Sr2Ca3Ge4 in P21/c / r2SCAN / electronic density of states at the Fermi level N(EF): 0.82 per eV per atom
Pd4CuGaAs in P4/mmm, #123 / r2SCAN / incompressibility: 159 GPa
Hf5FeZn4 in P4/mmm, #123 / r2SCAN / net magnetization: 0.1 Bohr magnetons per atom
NaZnIn(SO4)3 in R3c, #161 / r2SCAN / ⟨V_Bader⟩(Na): 9.4 Å3 / ⟨V_Bader⟩(Zn): 8.8 Å3 / ⟨V_Bader⟩(In): 11.2 Å3 / ⟨V_Bader⟩(S): 3.5 Å3 / ⟨V_Bader⟩(O): 16.3 Å3
Y2CoRuGa in Imm2, #44 / r2SCAN / saturation magnetic polarisation Js: 0.18 T / spin polarisation at the Fermi level: -5 %
NaLiTa2S4 in P-3m1 / r2SCAN + spin-orbit coupling / r2SCAN+SOC band gap: 0.77 eV
AgIrF6 in R-3, #148 / r2SCAN / effective mass of electrons: 10.00 mₑ
CaCu5-type EuCu5 / r2SCAN / Eu-5d N(EF) per eV per Eu atom: 0.73 / Eu-4f N(EF) per eV per Eu atom: 0.78 / Cu-3d N(EF) per eV per Cu atom: 0.11
Na2Li2PtO4 in C2/m, #12 / r2SCAN / V/N: 11 Å³/atom
La6ScSe8 in Fm-3m, #225 / r2SCAN+rVV10 / EF-referenced center of mass of the occupied Se 4p partial DOS: -4.22 eV
PuSnO in P4/nmm / r2SCAN / formation energy: -2.1 eV atom⁻¹
Ba3Ni7B2 in R-3m, #166 / r2SCAN / V/N: 16 Å³/atom
Ba2Pd2Zn in C2/c / r2SCAN / shortest Pd–Zn bond length: 2.66 Å / shortest Ba–Pd bond length: 3.21 Å
Pb2(CN2)Br2 in C2/m, #12 / r2SCAN + spin-orbit coupling / valence-band spin splitting: 0.00 meV / spin-splitting parameter α of the valence band: 0.00 eV Å / conduction band spin-splitting energy: 0.00 meV / CB spin-splitting coefficient α: 0.00 eV Å
Cs3RhBr6 in C2/m, #12 / r2SCAN+rVV10 / conduction-band density-of-states effective mass: 2.0 mₑ / NC (300 K): 7.2e+19 per cm³ / energy offset of the second conduction band from the first: 0.04 eV / valence-band hole effective mass: 9.6 mₑ / hole DOS effective mass: 14 mₑ / VB effective density of states at 300 K: 1.3e+21 per cm³
C18H17FN2O in P-1, #2 / r2SCAN+rVV10 shifted to the HSE06 gap / refractive index n (λ → ∞): 1.79 / high-frequency dielectric constant: 3.21 / real refractive index (589 nm): 1.86 / optical birefringence (λ → ∞): 0.294 / optical anisotropy Δn (589 nm): 0.361 / Abbe no.: 15
La3Mg2TaO9 in P21/c, #14 / r2SCAN / hole mass along the b-axis: 1.0 mₑ / hole effective mass at 6° from the a axis: 21 mₑ
VRuGe in P-3m1 / r2SCAN / L*: 78 / a*: 2 / CIE b*: -2 / chroma (C*ab): 2
Tl2TcBr2Cl4 in I4/mmm / HSE06 / calculated minimum direct band gap: 2.91 eV
K2CdNiCl6 in R-3m, #166 / r2SCAN+U+rVV10 / hull distance: 50 meV/atom / density: 3.05 g/cc
K2ZrGe2O6 in C2/m / r2SCAN / 3p orbital population per K atom (occupied states): 6.0 / K 3p-band center vs. VBM (occupied states): -12.44 eV / 4d orbital population per Zr atom (occupied states): 1.8 / Zr 4d-band center vs. VBM (occupied states): -3.69 eV / 4s orbital population per Ge atom (occupied states): 0.7 / Ge 4s-band center vs. VBM (occupied states): -7.28 eV
PuBr2 in P-3m1, #164 / r2SCAN+rVV10 / bare plasma frequency ωpl: 0.59 eV / RMS Fermi velocity: 1.09 ×10⁵ m/s / ρ·λ: 253 ×10⁻¹⁶ Ω m² / lowest free-carrier plasma energy: 0.40 eV / highest plasma frequency ωp in any direction: 0.66 eV / ρλ along the most favorable axis: 193 ×10⁻¹⁶ Ω m²
C9H6O2 in P-1, #2 / r2SCAN+rVV10 / elastic constant C24: -7.4 GPa / elastic constant C25: 2.0 GPa / elastic constant C26: -3.1 GPa / elastic constant C34: -7.6 GPa / elastic constant C35: -3.0 GPa / elastic constant C36: -4.0 GPa
CrMn2Fe in P4/mmm, #123 / r2SCAN / electronic density of states at the Fermi level N(EF): 0.48 per eV per atom